Computed values

compound & symmetry & method & remark & bulk modulus divided by modulus of rigidity & longitudinal sound velocity vL [km/s] & shear wave velocity [km/s] & average speed of sound [km/s] & ΘD [K] & κph,min [W/m-K] \\
\hline
CeCoGe & P4/nmm, No. 129 & r²SCAN & metallic, and in good metals electrons carry most of the heat & 2.31 & 3.80 & 1.99 & 2.23 & 246 & 0.60 \\